Simulation summary

- Li2PbNP in No. 123, constrained to the Li2PbNAs lattice: RPBE mean density of states in a window of roughly ±0.2 eV centred on E_F 0.668 states/eV per atom, Voigt–Reuss–Hill shear modulus 25.80 GPa, E_Hill 64.70 GPa, single-crystal elastic constant C11 87.88 GPa, single-crystal elastic constant C12 20.81 GPa, single-crystal elastic constant C13 19.92 GPa
- Zn2SnGeO6 in R3: GGA-PBE directional harmonic mean hole mass ⟨1/m_h*⟩⁻¹ 2.396 m₀